Computed values

formula & symmetry & system & method & near-Fermi-level density of states (DOS, window half-width ≈ 0.4 eV) [states/eV per atom] \\
\hline
Pt$_{4}$La$_{3}$Ge$_{4}$ & Immm & neutral Ge monovacancy (5-fold site), 33-site supercell & r²SCAN & 0.589 \\
SnGe$_{11}$ & P1 & - & GGA-PBEsol & 0.053 \\